Calculated properties

When a (11-20) slab of AlGa2P2As (P3m1) (3.9 Å thick layer) is calculated with r2SCAN+D3(BJ)-ATM (remark: doubtful: it includes the strain energy of another functional's geometry), the surface energy per unit area is 0.80 J m⁻².
When ordered Cd0.5Zn0.5S (P3m1) is calculated with DFT-PBEsol, the average volume per atom is 21.9 Å³ per atom.